Within HSE06, Pb<sub>3</sub>Sb<sub>2</sub>O<sub>8</sub> in C2/m, No. 12 (biaxial ε<sub>∥</sub> = -1.5%, (001) plane) is found to have a calculated band gap of 3.07 eV.